Simulation summary

r2SCAN+rVV10 run on Br3Cs2I3Mo (Amm2, no. 38) finished: density = 4.63 g/cm³, energy above competing phases = 56 meV/atom, cohesive energy = 2.97 eV/atom
DFT-PBE run on Mg3Sn13 (Im-3m, no. 229) finished: density = 6.27 g/cm³, energy above competing phases = 53 meV/atom, cohesive energy = 2.86 eV/atom, states at Fermi level = 0.38 per eV per atom
the Bethe-Salpeter equation (on r2SCAN's bands) run on vacancy-ordered double perovskite Cl6Cs2Hf finished: binding energy of the lowest singlet exciton by the Bethe-Salpeter equation = 2.044 eV, height of the first bright exciton above the lowest singlet = 389 meV, total oscillator strength of the first bright exciton = 1.55 per nm³, best-polarised oscillator strength of the first bright exciton = 1.6 per nm³, height of the lowest singlet exciton above the lowest triplet = 232.5 meV
DFT-r2SCAN run on Li4MgN2 (R3m, no. 160) finished: volume = 9.2 Å³/atom
DFT-r2SCAN run on Co4S5 (I-4, no. 82) finished: spin polarisation of a current along its best direction = 52 %, largest altermagnetic splitting = 0.29 eV, mean altermagnetic splitting = 0.082 eV, lead of the best altermagnetic order over the best other = 18.2 meV per magnetic atom
DFT-r2SCAN run on Ca2Cl3NNa2 (R-3m, no. 166) finished: net moment = 0.00 μB/atom
r2SCAN+rVV10 run on CLiMgN5 (P2/m, no. 10) finished: calculated least direct gap = 3.49 eV
r2SCAN0 run on Ba3Cl2O5Sc2 (I4/mmm, no. 139) finished: net moment = 0.00 μB/atom
rev-vdW-DF2 run on CdTe2Zn (R3m, no. 160) finished: net moment = 0.00 μB/atom
DFT-r2SCAN run on ScMgSi (Cmcm) finished: density = 2.69 g/cm³, cohesive energy = 3.93 eV/atom, states at Fermi level = 0.46 per eV per atom
r2SCAN+U run on CoFe4MnO8 (F-43m, no. 216) finished: volume = 10.9 Å³/atom
DFT-r2SCAN run on Cs2HgSn (Cmcm, no. 63) finished: energy above competing phases = -15 meV/atom